monoclinic NbW₆ (C2/m, No. 12), +1% (001) biaxial strain by PBE -> density of states within about 0.2 eV of the Fermi energy 0.381 states/eV per atom, energy relative to the unstrained structure 4.551 meV atom⁻¹, mean biaxial stress (tension positive) 4.688 GPa
hexagonal Ir₆GeSi₂ (P6̄2m, No. 189) by PBE -> density of states within about 0.2 eV of the Fermi energy 0.876 states/eV per atom
rhombohedral Mn₂AsBr (R3m, No. 160) by LDA -> density of states within about 0.2 eV of the Fermi energy 0.504 states/eV per atom, mean magnitude of the group velocity on the Fermi surface 2.456 10⁵ m/s, largest atomic spin magnetic moment 3.450 Bohr magnetons
Be2Cu (Fd-3m) by r2SCAN -> density of states within about 0.2 eV of the Fermi energy 0.146 states/eV per atom